Calculations on initially bare monoclinic HfO2(-111), after adsorbing 5.3 HCl per nm² (1.31 nm² cell) with r2SCAN+rVV10 (remark: a rebuilt layer, which a real surface needn't reach; from a provisional projection) yield a back-bond strength as mean ICOHP before modification, O–Hf bonds that stay intact at surface O bonding to 2 added H of -6.98 eV and a post-modification mean ICOHP of surviving back bonds to Hf at surface O bonded to 2 added H of -3.14 eV.